Compound	Space group	System	Functional	Calculated band gap [eV]
YPd7Si2(100) surface	I4/mmm	8.0 Å film	r2SCAN+D3(BJ)	0.0